Simulation summary

Tl6SeS2 (#157) by HSE06+D3 => net magnetization 0.00 Bohr magnetons per atom
VO (#59) by r²SCAN+U => net magnetization 0.00 Bohr magnetons per atom
Cu10Fe2Sc11ZrO25N (#6) by r²SCAN+U => net magnetization 0.00 Bohr magnetons per atom
Ba2Sc2Se5 (Pnma) by r2SCAN meta-GGA => net magnetization 0.00 Bohr magnetons per atom
RbLi(NO3)2 (R-3) by r2SCAN meta-GGA => net magnetization 0.00 Bohr magnetons per atom
BiPtO4 (#13) by r²SCAN+rVV10 => net magnetization 0.00 Bohr magnetons per atom
ZnCrO3 (P-1) by r²SCAN+U => net magnetization 0.40 Bohr magnetons per atom
Pt3S2 (#199) by r²SCAN+rVV10 => net magnetization 0.00 Bohr magnetons per atom
AgZn2(PO4)2 (#108) by r2SCAN meta-GGA => net magnetization 0.00 Bohr magnetons per atom
rock-salt ScAs (#225) by r2SCAN meta-GGA => net magnetization 0.00 Bohr magnetons per atom
Mn2RhH4Br (#115) by r²SCAN+rVV10 => net magnetization 0.00 Bohr magnetons per atom
FeBeSi (Fdd2) by r2SCAN meta-GGA => net magnetization 0.00 Bohr magnetons per atom
K2Ag4S3 (#12) by r²SCAN+rVV10 => net magnetization 0.00 Bohr magnetons per atom
Hf2P (P-62m) by r²SCAN+rVV10 => net magnetization 0.00 Bohr magnetons per atom
HfZrCo4Si2 (#156) by r2SCAN meta-GGA => net magnetization 0.00 Bohr magnetons per atom
ZnNi3O4 (R-3m) by r²SCAN+U => net magnetization 0.00 Bohr magnetons per atom
Cs2V2As2S (Cmmm) by r²SCAN+rVV10 => net magnetization 0.00 Bohr magnetons per atom
MgB26 (#118) by SCAN => net magnetization 0.00 Bohr magnetons per atom
NaFeSiBO6 (#4) by r2SCAN meta-GGA (remark: the magnetic order is undecided) => net magnetization 0.40 Bohr magnetons per atom
BiSc2F3 (#63) by r²SCAN+rVV10 (remark: the magnetic order is undecided) => net magnetization 0.02 Bohr magnetons per atom
MoAl4C3 (#2) by r2SCAN meta-GGA (remark: the magnetic order is undecided) => net magnetization 0.02 Bohr magnetons per atom
ThMn2AlGe (I4mm) by r2SCAN meta-GGA => net magnetization 0.00 Bohr magnetons per atom
GaCl3 (#167) by r2SCAN meta-GGA => net magnetization 0.00 Bohr magnetons per atom
Fe3Pd (#223) by r2SCAN meta-GGA => net magnetization 2.29 Bohr magnetons per atom